First-principles data

copper indium sulfide CuInS2 (Pnma), (010)-oriented surface, 9.5 Å film
functional: r²SCAN+D3(BJ)
E_vac − E_VBM: 5.29 eV
experiment: CuInS2 (I-42d): ionisation energy = 5.05 eV